With a mean-field microkinetic model on RPBE//rev-vdW-DF2 (worse than guessing on published processes), we obtain for thermal ALD of MoSi2 on Si-terminated tetragonal MoSi2(112) using MoOCl4 and then SiH2I2 (doses: 10 Pa for 2 s then 100 Pa for 10 s, with 5 s purges) (remark: this model missed its lab check; some by-products' volatility is assumed; saturation is unsure, as dense layers rebuild the surface; etching, with solid SiO2 favoured; that may be false, as this functional puts deposition too far uphill; the amount may depend on the film's assumed reach; etching may be this functional's error) a net growth per cycle of molybdenum at a deposition temperature of 300 °C of -5.0 atoms/nm² and a net growth per cycle of silicon at a deposition temperature of 300 °C of -10 atoms/nm².
With r²SCAN, we obtain for vacancy-mediated migration of Al in Ni2Si (Pnma, orthorhombic) (Ni-substitutional, in a pair with V_Ni, axes chosen so that c > a > b) (remark: not checked against measurements) a solute–vacancy binding enthalpy at 0 K (positive when the pair is bound) of 0.19 eV.
Calculations on an N atom (in Cl2H2NV; bonded to 2 H and V; donating an H bond to O) of the adsorbed product of the step O-VCl3* + NH3 → O-VCl2(NH2)* + HCl (earlier: VCl4 binds at O-H and loses Cl as HCl) on (101) surface of α-cristobalite SiO2 with a single-silanol density of 4.9 nm⁻² (adsorbate coverage of 0.61 per nm²) with PBEsol ΔSCF on r2SCAN+rVV10 geometries (remark: not checked against measurements; the product may have lower forms) yield a N 1s CLS relative to N coordinated to 3 H in an isolated NH3 molecule of -1.44 eV.
With r2SCAN+rVV10//rev-vdW-DF2, we obtain for the reaction 3/2 ScCp2Cl(g) + SiH4(g) → ScSi(s) + 1/2 ScCl3(g) + 3 CpH(g) + 1/2 H2(g) (remark: this method missed its lab check, putting depositions too far uphill) a ΔE_elec of reaction of 2.79 eV, a Gibbs free energy change at 200 °C for gaseous reactants and products each at 1 bar of 1.75 eV, a Gibbs free energy change at 300 °C for gaseous reactants and products each at 1 bar of 1.51 eV and a Gibbs free energy change at 400 °C for gaseous reactants and products each at 1 bar of 1.29 eV.